orthorhombic Tm-Ir-In compound Tm11Ir4In9 in #65 | r2SCAN (remark: 4f moments left out) | net spin moment 0.00 μB per atom
TaV5C4 in C2/m | r2SCAN | net spin moment 0.00 μB per atom
triclinic sodium nickel oxide Na2Ni3O5 in #2 | HSE06 fit to orders, Monte Carlo (remark: classical, and 168 K with the quantum factor) | antiferromagnetic ordering temperature T_N by HSE06 total-energy mapping 77 K
tetragonal Ca-Ni compound Ca5Ni3 (001) surface in #140, without spin polarization | r2SCAN | WF 3.07 eV
beta-tin | r2SCAN | formation energy 0.13 eV atom⁻¹ [experiment: Sn (grey, Fd-3m): formation enthalpy = -2.1 kJ/mol (relative to white Sn)]
cubic silver hexafluorophosphate in #225 | r2SCAN | formation energy -2.42 eV atom⁻¹
tetragonal yttrium thorium cobalt boride YThCo4B4 in #123 | r²SCAN+DMFT at 600 K with a fixed double counting | DMFT magnetic-ion character of the band-edge states (lesser of the two edge values, 0 if there is no gap or a broad band defines it) 0.00 %
cubic scandium cadmium nitride Sc3CdN (310) surface in #221 | r2SCAN | γ_surf 1.79 J m-2